Q: What does DFT (r2SCAN) give for RaSiC3 [P6/mmm]?
A: The formation energy is -0.16 eV/atom.

Task: estimate the DFT (r2SCAN) result for YTi3O6 [C2/m] (NM calculation).
Answer: formation energy -3.28 eV/atom

Task: estimate the DFT (r2SCAN) result for TaW10Mo3As [P4mm].
Answer: formation energy -0.05 eV/atom

Q: What does DFT (r2SCAN) give for Ba3Cr2S6 [R-3c]?
A: The formation energy is -1.80 eV/atom.